Compound	Symmetry	System	Theory	Remark	Result
Ru₂NiCu	#123	Fe atom occupying a Cu lattice site, 1 in 9	DFT (r2SCAN)	-	density of states within about 0.4 eV of the Fermi level 1.157 states/eV per atom; spin polarisation near the Fermi level 3.84 %; largest spin moment on one atom 2.894 μB
CuAl2-type iron digermanide	-	Na atom occupying a Ge lattice site, 1 in 16	HSE12s	-	density of states within about 0.4 eV of the Fermi level 0.261 states/eV per atom; spin polarisation near the Fermi level 11.05 %; net spin moment of the cell 19.99 μB; largest spin moment on one atom 2.961 μB
Ti2Pt2S3Se5	Pm	neutral S vacancy (site 2 of 3), 24-atom cell	r2SCAN+D3(BJ)	-	density of states within about 0.4 eV of the Fermi level 0.308 states/eV per atom
Y₂Pt	#62	-	DFT (PBEsol)	-	density of states within about 0.4 eV of the Fermi level 0.923 states/eV per atom
Nb₈N	#136	C atom occupying a N lattice site, 1 in 4	DFT (PBEsol)	-	density of states within about 0.4 eV of the Fermi level 0.913 states/eV per atom
Ta₇Mo	#47	neutral Mo on the Ta site (site 4 of 5), 32-atom cell	HSE12s	-	density of states within about 0.4 eV of the Fermi level 0.934 states/eV per atom
Sr₂ZrTaO₆	#225	-	DFT (PBEsol)	-	density of states within about 0.4 eV of the Fermi level 0.183 states/eV per atom; shear modulus (Hill average) 82.52 GPa; Young's modulus (Hill average) 214.7 GPa; elastic constant C11 373.5 GPa; elastic constant C12 82.71 GPa; elastic constant C44 55.41 GPa
Mo3ReS4Se4	Imm2	-	MS0	doubtful: the average over energy may be far from the value at the Fermi level itself, and can even change the other way	density of states within about 0.4 eV of the Fermi level 0.231 states/eV per atom
ordered ZrPtS₀.₅Se₃.₅	#156	-	mTASK	-	density of states within about 0.4 eV of the Fermi level 0.099 states/eV per atom
Nb₇Au	#123	neutral Au on the Nb site (site 2 of 3), 32-atom cell	r2SCAN+rVV10	-	density of states within about 0.4 eV of the Fermi level 0.893 states/eV per atom
W₂TiMoSe₈	#8	-	MS1	-	density of states within about 0.4 eV of the Fermi level 0.304 states/eV per atom
Nb4NiAs	P4/mcc	Ti substituting for Nb, 1 in 16	DFT (r2SCAN)	-	density of states within about 0.4 eV of the Fermi level 0.826 states/eV per atom
TiNbAl₄	#6	-	WC	-	density of states within about 0.4 eV of the Fermi level 0.446 states/eV per atom
Mg₂Ga	#159	In atom occupying a Ga lattice site (site 1 of 2), 1 in 18	hybrid DFT (HSE06)	-	density of states within about 0.4 eV of the Fermi level 0.285 states/eV per atom
Ru₂Co₃Ni₅	#156	-	vdW-DF-C09	-	density of states within about 0.4 eV of the Fermi level 1.295 states/eV per atom; spin polarisation near the Fermi level -36.94 %; largest spin moment on one atom 1.671 μB
A15 Cr₃Ir	-	Ta atom occupying a Cr lattice site, 1 in 24	DFT (LDA)	-	density of states within about 0.4 eV of the Fermi level 1.378 states/eV per atom
Au₆Ag₁₅Zn₁₀Ni₂	#8	close pair	hybrid DFT (HSE06)	-	density of states within about 0.4 eV of the Fermi level 0.259 states/eV per atom
YRuIrB₂	#119	-	DFT (PBEsol)	-	density of states within about 0.4 eV of the Fermi level 0.327 states/eV per atom
DyCu₄In	#216	Sn atom occupying an In lattice site, 1 in 4	DFT (PBEsol)	doubtful: the cells may be in different spin or electronic states, so their differences needn't come from the stated change	density of states within about 0.4 eV of the Fermi level 0.884 states/eV per atom; spin polarisation near the Fermi level -82.22 %; net spin moment of the cell 19.08 μB; largest spin moment on one atom 4.690 μB
AgCuAuI₄	#5	-	AM05	-	density of states within about 0.4 eV of the Fermi level 0.728 states/eV per atom
NiAgAl₂	#225	-	GAM	-	density of states within about 0.4 eV of the Fermi level 0.278 states/eV per atom; energy of mixing from NiAl and AgAl in the Pm-3m structure 52.68 meV/atom
Pd₂Ge	#157	Au atom occupying a Pd lattice site (11-fold site), 1 in 18	DFT (PBEsol)	-	density of states within about 0.4 eV of the Fermi level 0.200 states/eV per atom
BaAu₂AlSn	#129	neutral Sn-site vacancy, 30-atom cell	hybrid DFT (HSE06)	-	density of states within about 0.4 eV of the Fermi level 0.395 states/eV per atom
Ba₃NiRu₂Ir₃Sb₂As₄	#1	-	DFT (PBEsol)	-	density of states within about 0.4 eV of the Fermi level 0.585 states/eV per atom; energy of mixing from Ba3NiRu2Ir3As6 and Ba3NiRu2Ir3Sb6 in the F222 structure 12.26 meV/atom
Hf2Pd3Ag	P4mm	neutral Hf-on-Pd antisite (next to 1 Ag, 5 Hf and 4 Pd), 24-atom cell	DFT (r2SCAN)	-	density of states within about 0.4 eV of the Fermi level 0.483 states/eV per atom
Fe₃Ni₁₃	#187	Pd atom occupying a Ni lattice site (next to 12 Ni), 1 in 39	DFT (PBEsol)	-	density of states within about 0.4 eV of the Fermi level 1.029 states/eV per atom; spin polarisation near the Fermi level -56.27 %; net spin moment of the cell 48.74 μB; largest spin moment on one atom 2.845 μB
Sc2AsSe	P4/mmm	-	hybrid DFT (HSE06)	-	density of states within about 0.4 eV of the Fermi level 0.301 states/eV per atom
β-diniobium carbide	#162	Zr atom occupying a Nb lattice site, 1 in 18	r2SCAN+rVV10	-	density of states within about 0.4 eV of the Fermi level 0.486 states/eV per atom
Ti₂In	#139	-	rSCAN	-	density of states within about 0.4 eV of the Fermi level 0.860 states/eV per atom
CaMg₂Cu₂	#139	Co atom occupying a Cu lattice site, 1 in 10	DFT (r2SCAN)	-	density of states within about 0.4 eV of the Fermi level 0.482 states/eV per atom
Rh3PtGa2	P2/m	neutral Ga-on-Pt antisite, 24-atom cell	optB86b-vdW	-	density of states within about 0.4 eV of the Fermi level 0.656 states/eV per atom
AuCu₆Sn₅	#187	neutral Sn self-interstitial, 36-atom cell	DFT (r2SCAN)	-	density of states within about 0.4 eV of the Fermi level 0.317 states/eV per atom